We ran r2SCAN meta-GGA on the Σ35 (513)[11-2] symmetric tilt grain boundary in diamond-cubic Si (remark: from thin grains and few k-points, so it can be tenths of an eV off) and found that its highest occupied level relative to the bulk valence band maximum is -0.04 eV and its lowest unoccupied level relative to the bulk CBM is 0.22 eV.